{"formula": "molybdenite (molybdenum(IV) sulfide)", "sg": "P63/mmc", "case": "oxygen substitutional on sulfur next to a selenium substitutional on sulfur (O(S)–Se(S)), 2H polytype, at the measured lattice, charge 0", "xc": "r2SCAN", "remark": "such values missed their lab check, which had only other elements", "Mo 3d E_B(defective) − E_B(pristine) in the initial-state picture for an atom 1.7 Å from the defect centre [eV]": 0.19, "mean initial-state S 2p binding energy shift of 2 atoms at 2.7 Å from the defect centre, relative to the pristine crystal [eV]": -0.03, "Mo 3d E_B(defective) − E_B(pristine) in the initial-state picture for an atom 2.7 Å from the defect centre [eV]": 0.23, "Mo 3d E_B(defective) − E_B(pristine) in the initial-state picture for an atom 2.8 Å from the defect centre [eV]": -0.05, "S 2p E_B(defective) − E_B(pristine) in the initial-state picture for an atom 3.3 Å from the defect centre [eV]": 0.03, "S 2p E_B(defective) − E_B(pristine) in the initial-state picture for an atom 3.4 Å from the defect centre [eV]": -0.05}